Simulation summary

WMo in Imma, #74 | r2SCAN | bulk modulus K: 297 GPa